Q: What does r2SCAN+rVV10 give for RbPbTbBr6 [P-31c, #163]?
A: The basal-plane hole effective mass is 9.4 m₀ and the m*h,∥c is 9.4 m₀.

Task: estimate the r2SCAN result for Cu2VO5 [Pnnm, #58].
Answer: m*h,∥c 4.1 m₀, a-axis hole mass mh,a 7.9 m₀ and hole effective mass along the b axis 11 m₀

Task: estimate the r2SCAN result for NaTm(SO4)2 [P21/m].
Answer: a-axis hole mass mh,a 1.7 m₀ and hole effective mass perpendicular to the ab plane 32 m₀

Task: estimate the r2SCAN result for Cu8SiSe6 [Pmn2_1, #31].
Answer: hole effective mass along the b axis 0.51 m₀, m*h,∥c 1.4 m₀ and a-axis hole mass mh,a 3.3 m₀

Task: estimate the r2SCAN+rVV10 result for C6H4Cl2MnN2 [P2_1/c, #14].
Answer: a-axis hole mass mh,a 5.2 m₀

Task: estimate the r2SCAN+U result for SrTi4O8 [C2/m].
Answer: hole effective mass along the b axis 1.7 m₀ and hole mass 3° off the c-axis 5.9 m₀

Q: What does r2SCAN+U give for Ba4Mn3HfO12 [R-3m, #166]?
A: The basal-plane hole effective mass is 2.6 m₀ and the m*h,∥c is 4.1 m₀.

Q: What does r2SCAN give for SrMgOsO6 [P312, #149]?
A: The basal-plane hole effective mass is 9.9 m₀ and the m*h,∥c is 4.8 m₀.

Q: What does r2SCAN+rVV10 give for C12H8IN3 [P-1, #2]?
A: The effective hole mass 8° away from the [011] direction is 4.2 m₀ and the effective hole mass 16° away from the [01−1] direction is 8.7 m₀.

Q: What does r2SCAN+rVV10 give for C10H11NO3S [P-1, #2]?
A: The hole effective mass along the b axis is 2.3 m₀ and the mh* (27° from a) is 18 m₀.

Task: estimate the r2SCAN+U result for Mg3FeO4 [P-1].
Answer: mh* (22° from a) 14 m₀ and effective hole mass 18° away from the [1−10] direction 20 m₀

Task: estimate the r2SCAN+rVV10 result for C6H7Br2NO [P21/c].
Answer: m*h,∥c 3.1 m₀ and hole effective mass along the b axis 4.7 m₀

Q: What does r2SCAN give for AgCrSnS4 [Imma, #74]?
A: The m*h,∥c is 0.91 m₀, the a-axis hole mass mh,a is 1.4 m₀ and the hole effective mass along the b axis is 2.1 m₀.

Q: What does r2SCAN give for cobalt phosphoselenide [Pbca, #61]?
A: The hole effective mass along the b axis is 0.39 m₀, the m*h,∥c is 0.86 m₀ and the a-axis hole mass mh,a is 1.1 m₀.

Task: estimate the r2SCAN+rVV10 result for RbTaS3 [P2_1/m, #11].
Answer: hole effective mass along the b axis 0.48 m₀, mh* (2° from a) 1.2 m₀ and hole effective mass at 2° from the c* axis 3.2 m₀

Task: estimate the r2SCAN result for MnGe4Se5 [I4, #79].
Answer: basal-plane hole effective mass 0.24 m₀ and m*h,∥c 0.87 m₀

Task: estimate the r2SCAN+rVV10 result for CsLi2NbS4 [I-42m].
Answer: basal-plane hole effective mass 1.3 m₀ and m*h,∥c 2.8 m₀

Task: estimate the r2SCAN result for orthorhombic strontium uranate.
Answer: hole effective mass along the b axis 1.8 m₀, m*h,∥c 2.6 m₀ and a-axis hole mass mh,a 3.7 m₀

Q: What does r2SCAN+rVV10 give for Cs2Cu2ThSe4 [C2/m, #12]?
A: The hole effective mass along the b axis is 0.41 m₀ and the a-axis hole mass mh,a is 2.5 m₀.

Task: estimate the r2SCAN+rVV10 result for Cs3SrCu2Br9 [P-3m1, #164].
Answer: basal-plane hole effective mass 1.3 m₀ and m*h,∥c 2.6 m₀

Task: estimate the r2SCAN+rVV10 result for LiSn2BrCl4 [C2/m].
Answer: hole effective mass along the b axis 0.91 m₀, valence-band hole effective mass at an angle of 10° to the reciprocal axis a* 1.3 m₀ and hole mass 10° off the c-axis 8.3 m₀

Task: estimate the r2SCAN+rVV10 result for ordered Rb0.5K0.5Te [P-62m, #189].
Answer: basal-plane hole effective mass 2.5 m₀ and m*h,∥c 0.71 m₀

Task: estimate the r2SCAN+rVV10 result for K5Te3 [I4/m, #87].
Answer: basal-plane hole effective mass 5.9 m₀ and m*h,∥c 2.8 m₀

Task: estimate the r2SCAN+U result for V2SiO4 [Pnma].
Answer: hole effective mass along the b axis 7.2 m₀ and m*h,∥c 8.3 m₀